Calculated properties

IrNaS2 (R-3m)
functional: HSE
computed band gap: 2.17 eV

ordered BSe0.5S0.5 (P-3m1)
functional: r2SCAN+D4
computed band gap: 2.00 eV

IScSe (Pmmn)
functional: HSE
computed band gap: 2.16 eV

CdI (P-3m1)
functional: DD-r2SCANH with spin-orbit coupling
computed band gap: 3.06 eV